Relaxed structures from a DFT study of interstitial Na at the C core of the 90° Shockley partial in SiC (F-43m)

They can include metastable forms and reference structures, such as a clean host or a free molecule. Learned potentials proposed many of the starting structures, and made any amorphous part.

The defect in the dipole's cell (C288NaSi288, charge +1), relaxed in r2SCAN:
577
Lattice="15.0888 -15.1411 0.0158 16.9147 15.1411 -0.0209 0 0 12.3218" pbc="T T T"
C 8.44 -7.875 0.011
C 20.924 -5.384 0.003
Si 22.696 -4.795 0.019
Si 6.599 -4.693 0.008
C 22.746 -2.905 0.022
C 27.847 -2.918 0.009
C 6.524 -2.804 0.004
Si 2.879 -2.197 0.009
C 2.623 -0.31 0.03
C 14.284 -0.315 -0.001
Si 0.826 0.321 -0.001
Si 6.053 0.361 0.014
Si 23.511 2.784 0.025
Si 12.82 2.898 -0.003
C 18.148 4.733 -0.004
C 23.54 4.699 0.012
C 12.865 4.764 0.003
Si 14.626 5.377 0
Si 19.943 5.356 -0.002
C 9.339 7.242 -0.005
C 14.635 7.255 0.004
C 19.964 7.253 -0.002
Si 11.103 7.85 0.019
Si 16.4 7.885 -0.003
Si 21.752 7.891 0.001
C 11.081 9.716 0.048
C 16.365 9.772 -0.006
C 21.73 9.79 -0.007
Si 12.829 10.351 0.005
Si 18.13 10.407 -0.009
C 18.035 12.296 -0.017
Si 14.475 12.903 -0.016
Si 10.91 0.501 0.135
Si 24.518 -2.336 0.17
C 25.031 -0.497 0.601
Si 8.811 0.505 1.164
C 26.622 -0.495 1.326
C 9.408 -2.733 1.446
C 13.066 -12.935 1.542
Si 14.83 -12.292 1.547
C 14.743 -10.405 1.546
C 20.032 -10.368 1.528
Si 11.148 -9.785 1.546
Si 16.511 -9.771 1.545
C 11.132 -7.879 1.543
C 16.49 -7.886 1.543
C 21.776 -7.883 1.535
Si 18.26 -7.255 1.541
Si 23.546 -7.296 1.548
Si 12.933 -7.248 1.544
C 12.964 -5.35 1.544
C 18.284 -5.374 1.54
C 7.548 -5.297 1.544
Si 20.056 -4.765 1.542
Si 9.365 -4.659 1.505
Si 14.768 -4.729 1.543
C 20.125 -2.882 1.535
C 14.871 -2.837 1.545
Si 21.89 -2.308 1.546
Si 11.334 -2.151 1.524
Si 16.684 -2.207 1.536
C 22.057 -0.416 1.464
C 16.92 -0.32 1.522
Si 18.736 0.309 1.493
Si 30.213 0.314 1.498
C 3.264 2.228 1.531
C 13.643 2.219 1.538
C 18.947 2.197 1.522
C 8.447 2.319 1.464
Si 15.418 2.849 1.537
Si 20.772 2.806 1.521
Si 26.327 2.802 1.491
Si 4.986 2.903 1.514
Si 10.198 2.946 1.522
C 15.492 4.736 1.539
C 20.841 4.708 1.536
C 26.25 4.694 1.529
C 10.219 4.795 1.536
Si 6.698 5.4 1.505
Si 11.987 5.38 1.542
Si 17.27 5.367 1.537
C 17.289 7.258 1.538
C 22.664 7.255 1.544
Si 13.747 7.871 1.546
Si 19.069 7.89 1.537
C 13.715 9.75 1.548
C 19.041 9.786 1.534
Si 15.467 10.388 1.534
Si 20.821 10.431 1.533
C 15.38 12.274 1.522
Si 17.12 12.926 1.522
C 16.907 14.819 1.515
Si 7.542 -7.226 1.555
C 23.541 -5.445 1.558
Si 25.29 -4.839 1.626
C 3.826 -2.814 1.554
Si 26.967 -2.335 1.554
Si 5.612 -2.144 1.566
C 5.34 -0.258 1.611
C 11.751 -0.3 1.586
Si 3.487 0.343 1.562
Si 13.493 0.328 1.556
C 24.301 2.137 1.601
Si 22.644 5.337 1.556
C 11.988 7.244 1.555
C 25.26 -2.99 1.72
Si 23.728 0.203 1.72
C 9.089 -0.278 2.89
Si 8.599 -2.104 3.019
C 29.377 -0.361 3.028
Si 27.619 0.217 3.009
Si 21.294 0.262 3.03
Na 25.475 0.909 2.954
Si 7.578 2.947 3.013
C 7.58 4.802 3.04
C 15.721 -12.927 3.088
Si 17.472 -12.286 3.091
C 12.061 -10.411 3.085
C 17.397 -10.403 3.085
Si 13.846 -9.773 3.085
Si 19.152 -9.762 3.079
C 8.44 -7.884 3.092
C 13.826 -7.883 3.083
C 19.131 -7.89 3.08
Si 15.61 -7.255 3.083
Si 20.894 -7.278 3.078
Si 10.236 -7.226 3.081
C 15.642 -5.366 3.082
C 20.899 -5.419 3.082
C 10.254 -5.302 3.068
Si 22.664 -4.852 3.09
Si 12.078 -4.702 3.084
Si 17.425 -4.738 3.081
Si 6.651 -4.636 3.091
C 22.662 -3.022 3.086
C 17.523 -2.851 3.078
C 27.858 -2.896 3.104
C 12.16 -2.805 3.094
C 6.646 -2.67 3.09
Si 2.872 -2.199 3.088
Si 14.017 -2.191 3.088
Si 19.308 -2.232 3.076
C 2.631 -0.308 3.086
C 14.288 -0.308 3.109
C 19.517 -0.34 3.055
Si 0.838 0.322 3.071
Si 10.86 0.346 3.088
Si 16.091 0.322 3.083
C 11.012 2.237 3.057
C 16.278 2.21 3.075
C 21.631 2.15 3.089
C 27.297 2.171 3.051
C 5.823 2.351 3.066
Si 18.075 2.84 3.069
Si 29.07 2.841 3.058
Si 12.785 2.854 3.073
C 12.844 4.735 3.081
C 18.155 4.734 3.074
C 23.539 4.688 3.122
Si 25.349 5.335 3.085
Si 9.342 5.399 3.071
Si 14.615 5.362 3.079
Si 19.95 5.359 3.077
C 14.628 7.244 3.083
C 9.338 7.254 3.08
C 19.975 7.263 3.076
Si 11.107 7.847 3.101
Si 16.395 7.879 3.079
Si 21.768 7.908 3.081
C 11.092 9.703 3.129
C 16.362 9.768 3.076
C 21.761 9.829 3.073
Si 12.83 10.356 3.095
Si 18.126 10.404 3.072
C 18.03 12.294 3.065
Si 14.494 12.886 3.062
Si 6.016 0.501 3.214
Si 23.476 2.778 3.165
Si 24.34 -2.347 3.271
C 23.795 -0.512 3.757
Si 8.106 0.51 4.249
C 22.276 -0.511 4.406
C 8.437 2.32 4.547
C 13.052 -12.939 4.625
Si 14.824 -12.297 4.629
C 14.739 -10.408 4.627
C 20.031 -10.364 4.628
Si 11.158 -9.772 4.627
Si 16.509 -9.773 4.625
C 11.14 -7.87 4.62
C 16.488 -7.888 4.624
C 21.778 -7.881 4.619
Si 18.258 -7.257 4.62
Si 23.546 -7.286 4.635
Si 7.541 -7.229 4.634
Si 12.937 -7.245 4.623
C 12.969 -5.352 4.619
C 18.282 -5.378 4.621
C 23.543 -5.428 4.643
C 7.548 -5.301 4.63
Si 20.054 -4.773 4.621
Si 9.362 -4.662 4.62
Si 14.772 -4.73 4.622
C 20.123 -2.899 4.619
C 3.809 -2.833 4.622
C 14.878 -2.842 4.621
C 9.4 -2.735 4.617
Si 21.889 -2.339 4.612
Si 26.965 -2.279 4.639
Si 11.291 -2.154 4.649
Si 16.687 -2.207 4.619
Si 5.577 -2.145 4.627
C 26.744 -0.374 4.557
C 16.925 -0.321 4.619
Si 3.424 0.334 4.646
Si 13.428 0.34 4.645
Si 18.72 0.313 4.604
Si 30.202 0.311 4.599
C 3.257 2.228 4.621
C 13.631 2.221 4.618
C 18.937 2.203 4.614
Si 15.415 2.846 4.614
Si 20.756 2.82 4.62
Si 4.981 2.909 4.618
Si 10.192 2.901 4.595
C 15.489 4.734 4.618
C 20.834 4.719 4.622
C 26.283 4.718 4.618
C 10.214 4.767 4.606
Si 22.639 5.347 4.646
Si 6.699 5.399 4.591
Si 11.982 5.37 4.623
Si 17.27 5.364 4.616
C 11.986 7.236 4.636
C 17.288 7.254 4.617
C 22.661 7.261 4.626
Si 13.747 7.865 4.625
Si 19.067 7.885 4.617
C 13.718 9.742 4.627
C 19.037 9.779 4.612
Si 15.468 10.388 4.618
Si 20.815 10.422 4.612
C 15.381 12.278 4.61
Si 17.123 12.926 4.606
C 16.914 14.822 4.593
Si 25.3 -4.828 4.683
C 25.275 -2.968 4.742
C 5.166 -0.284 4.68
C 11.569 -0.27 4.692
C 24.564 2.133 4.748
Si 26.366 2.83 4.665
Si 24.937 0.208 5.092
C 7.825 -0.285 5.958
Si 21.49 0.258 6.049
C 10.269 -5.328 6.148
Si 8.318 -2.138 6.091
C 19.62 -0.34 6.1
C 29.372 -0.342 6.132
Si 16.08 0.322 6.15
Si 27.581 0.261 6.098
C 21.682 2.156 6.13
C 5.875 2.255 6.143
Si 7.588 2.933 6.1
C 7.579 4.789 6.126
Si 9.344 5.386 6.145
C 18.035 12.296 6.149
Si 14.478 12.901 6.148
C 15.716 -12.927 6.172
Si 17.465 -12.284 6.172
C 12.057 -10.414 6.168
C 17.397 -10.398 6.167
Si 13.842 -9.776 6.169
Si 19.15 -9.744 6.161
C 8.441 -7.88 6.174
C 13.823 -7.883 6.165
C 19.136 -7.87 6.161
Si 15.608 -7.254 6.164
Si 20.905 -7.258 6.16
Si 10.24 -7.237 6.162
C 15.641 -5.364 6.164
C 20.924 -5.384 6.165
Si 22.696 -4.794 6.182
Si 6.599 -4.694 6.169
Si 12.087 -4.714 6.16
Si 17.428 -4.736 6.162
C 22.747 -2.905 6.185
C 27.849 -2.919 6.172
C 6.524 -2.804 6.165
C 12.19 -2.824 6.159
C 17.53 -2.846 6.159
Si 2.88 -2.197 6.173
Si 14.026 -2.198 6.161
Si 19.325 -2.225 6.152
C 2.624 -0.309 6.196
C 14.285 -0.315 6.161
Si 0.828 0.321 6.173
Si 6.053 0.361 6.176
C 16.27 2.211 6.156
C 27.28 2.157 6.175
C 11.068 2.346 6.151
Si 18.068 2.843 6.152
Si 23.534 2.763 6.224
Si 29.058 2.833 6.159
Si 12.819 2.898 6.157
C 18.149 4.733 6.158
C 23.546 4.684 6.183
C 12.864 4.765 6.163
Si 25.349 5.338 6.165
Si 14.626 5.377 6.16
Si 19.943 5.356 6.161
C 9.339 7.241 6.156
C 14.635 7.255 6.165
C 19.964 7.253 6.159
Si 11.103 7.849 6.178
Si 16.399 7.885 6.159
Si 21.752 7.89 6.164
C 11.081 9.715 6.207
C 16.365 9.772 6.158
C 21.73 9.79 6.154
Si 12.829 10.35 6.167
Si 18.13 10.407 6.154
Si 24.517 -2.352 6.345
Si 10.909 0.501 6.296
C 25.061 -0.525 6.829
Si 8.811 0.505 7.325
C 26.598 -0.502 7.492
C 9.407 -2.733 7.607
C 22.163 -0.385 7.646
C 8.447 2.319 7.625
C 13.059 -12.937 7.709
Si 14.823 -12.295 7.712
C 14.74 -10.406 7.708
C 20.032 -10.368 7.689
Si 11.133 -9.801 7.71
Si 16.509 -9.771 7.706
C 11.129 -7.887 7.704
C 16.491 -7.885 7.704
C 21.775 -7.883 7.696
Si 12.93 -7.252 7.706
Si 18.261 -7.252 7.702
Si 23.545 -7.298 7.709
Si 7.542 -7.227 7.716
C 12.963 -5.353 7.705
C 18.289 -5.37 7.702
C 23.541 -5.448 7.719
C 7.548 -5.297 7.705
Si 20.063 -4.757 7.704
Si 9.365 -4.66 7.666
Si 14.768 -4.73 7.704
C 20.143 -2.871 7.698
C 3.826 -2.814 7.715
C 14.872 -2.837 7.706
Si 21.915 -2.278 7.714
Si 26.97 -2.341 7.723
Si 11.333 -2.151 7.684
Si 16.687 -2.205 7.697
Si 5.612 -2.144 7.727
C 11.75 -0.3 7.747
C 16.925 -0.319 7.684
Si 3.488 0.343 7.726
Si 13.491 0.328 7.716
Si 18.745 0.31 7.655
Si 30.184 0.31 7.68
C 3.264 2.228 7.694
C 13.641 2.22 7.698
C 18.952 2.199 7.684
Si 26.269 2.731 7.715
Si 20.784 2.806 7.688
Si 4.986 2.903 7.676
Si 10.198 2.946 7.683
Si 15.417 2.85 7.697
C 15.491 4.737 7.7
C 20.842 4.71 7.698
C 26.243 4.667 7.695
C 10.218 4.795 7.697
Si 22.648 5.333 7.722
Si 6.698 5.4 7.666
Si 11.987 5.38 7.703
Si 17.269 5.368 7.698
C 11.988 7.243 7.716
C 17.289 7.258 7.699
C 22.664 7.254 7.705
Si 13.747 7.87 7.707
Si 19.068 7.891 7.698
C 13.714 9.748 7.71
C 19.041 9.786 7.696
Si 15.464 10.392 7.698
Si 20.821 10.432 7.694
C 15.374 12.279 7.688
Si 17.114 12.928 7.686
C 16.893 14.82 7.682
Si 25.292 -4.849 7.789
C 5.34 -0.258 7.773
C 24.378 2.105 7.811
C 25.267 -3.006 7.885
Si 23.9 0.233 8.054
C 9.089 -0.278 9.051
Si 27.409 0.264 9.132
C 15.721 -12.928 9.249
C 12.052 -10.422 9.247
C 17.397 -10.403 9.246
Si 13.838 -9.781 9.246
Si 19.152 -9.762 9.24
C 13.823 -7.887 9.244
C 19.131 -7.889 9.241
Si 15.608 -7.257 9.243
Si 20.894 -7.277 9.239
Si 10.235 -7.228 9.241
C 15.642 -5.367 9.242
C 20.901 -5.418 9.244
C 10.254 -5.303 9.228
Si 12.078 -4.703 9.245
Si 17.427 -4.737 9.241
C 22.671 -3.022 9.249
C 17.527 -2.849 9.238
Si 2.87 -2.199 9.249
Si 14.016 -2.191 9.248
Si 19.315 -2.227 9.234
Si 8.599 -2.104 9.179
C 2.627 -0.308 9.248
C 19.533 -0.337 9.211
C 29.281 -0.338 9.177
Si 0.83 0.322 9.233
Si 10.86 0.346 9.249
Si 16.089 0.324 9.24
Si 21.323 0.267 9.173
C 11.012 2.237 9.218
C 16.276 2.211 9.234
C 21.65 2.156 9.249
C 27.245 2.163 9.222
C 5.824 2.351 9.227
Si 18.074 2.842 9.227
Si 29.038 2.821 9.22
Si 7.579 2.947 9.174
Si 12.785 2.854 9.234
C 12.844 4.735 9.242
C 18.154 4.735 9.234
C 7.58 4.801 9.201
Si 25.348 5.334 9.24
Si 9.342 5.397 9.232
Si 14.615 5.362 9.24
Si 19.949 5.361 9.236
C 14.628 7.244 9.244
C 9.338 7.251 9.242
C 19.974 7.265 9.236
Si 16.394 7.881 9.24
Si 21.767 7.91 9.24
C 16.36 9.769 9.238
C 21.761 9.83 9.233
Si 18.125 10.405 9.233
C 18.028 12.294 9.226
Si 14.469 12.913 9.221
Si 17.471 -12.286 9.252
C 8.44 -7.882 9.252
Si 22.666 -4.851 9.251
Si 6.651 -4.635 9.251
C 27.851 -2.906 9.269
C 12.159 -2.806 9.254
C 6.646 -2.67 9.25
C 14.286 -0.308 9.268
Si 23.524 2.764 9.335
C 23.541 4.685 9.281
Si 11.107 7.842 9.263
C 11.092 9.696 9.293
Si 12.828 10.353 9.257
Si 24.351 -2.354 9.432
Si 6.017 0.501 9.375
C 23.829 -0.514 9.9
Si 8.107 0.51 10.41
C 22.284 -0.507 10.562
C 26.731 -0.378 10.713
Si 30.162 0.308 10.733
C 8.438 2.32 10.708
C 16.894 14.823 10.746
C 13.046 -12.939 10.779
Si 14.818 -12.3 10.786
C 14.737 -10.41 10.787
C 20.031 -10.364 10.789
Si 11.152 -9.776 10.785
Si 16.507 -9.774 10.785
C 11.139 -7.872 10.78
C 16.488 -7.888 10.784
C 21.777 -7.881 10.779
Si 18.258 -7.257 10.781
Si 23.546 -7.287 10.796
Si 7.54 -7.226 10.791
Si 12.935 -7.247 10.783
C 12.968 -5.352 10.78
C 18.283 -5.378 10.782
C 23.543 -5.43 10.804
C 7.547 -5.299 10.79
Si 20.055 -4.772 10.781
Si 25.3 -4.831 10.845
Si 9.363 -4.661 10.78
Si 14.771 -4.73 10.781
C 20.127 -2.896 10.779
C 3.809 -2.833 10.782
C 14.877 -2.842 10.781
C 9.4 -2.735 10.777
Si 21.895 -2.336 10.769
Si 26.96 -2.275 10.796
Si 11.291 -2.153 10.809
Si 16.686 -2.206 10.777
Si 5.577 -2.145 10.787
C 5.166 -0.284 10.84
C 16.921 -0.32 10.774
Si 3.425 0.334 10.805
Si 13.427 0.34 10.805
Si 18.714 0.315 10.751
C 3.257 2.228 10.781
C 13.63 2.221 10.778
C 18.934 2.204 10.769
Si 15.415 2.846 10.774
Si 20.755 2.823 10.767
Si 26.338 2.816 10.781
Si 4.981 2.909 10.779
Si 10.193 2.901 10.757
C 15.489 4.734 10.779
C 20.833 4.722 10.78
C 26.278 4.716 10.775
C 10.215 4.767 10.768
Si 6.699 5.399 10.752
Si 11.982 5.369 10.785
Si 17.269 5.364 10.776
Si 22.637 5.353 10.796
C 11.986 7.235 10.799
C 17.288 7.254 10.778
C 22.66 7.265 10.784
Si 13.747 7.864 10.787
Si 19.067 7.886 10.777
C 13.717 9.74 10.789
C 19.037 9.779 10.772
Si 15.464 10.393 10.777
Si 20.815 10.422 10.772
C 15.372 12.285 10.766
Si 17.115 12.93 10.763
C 25.276 -2.974 10.903
C 11.569 -0.269 10.852
C 24.553 2.149 10.89
Si 24.984 0.266 11.105
C 7.826 -0.285 12.119
C 19.596 -0.341 12.25
Si 21.448 0.259 12.175
Si 27.572 0.266 12.241
C 15.716 -12.927 12.328
Si 17.465 -12.285 12.331
C 12.059 -10.411 12.328
C 17.397 -10.398 12.327
Si 13.844 -9.774 12.327
Si 19.15 -9.744 12.321
C 13.824 -7.882 12.325
C 19.136 -7.871 12.322
Si 15.609 -7.254 12.325
Si 20.905 -7.259 12.32
Si 10.241 -7.235 12.32
C 15.64 -5.364 12.324
C 10.27 -5.326 12.308
Si 12.088 -4.713 12.32
Si 17.426 -4.737 12.321
C 12.19 -2.823 12.319
C 17.525 -2.848 12.318
Si 14.026 -2.198 12.321
Si 19.317 -2.228 12.306
Si 8.319 -2.137 12.252
C 29.366 -0.339 12.294
Si 16.079 0.322 12.308
C 16.269 2.21 12.315
C 21.665 2.156 12.283
C 27.283 2.168 12.304
C 5.875 2.255 12.303
C 11.069 2.346 12.312
Si 18.067 2.843 12.309
Si 29.064 2.836 12.306
Si 7.588 2.933 12.261
C 7.579 4.789 12.286
Si 25.345 5.348 12.309
Si 9.344 5.386 12.306
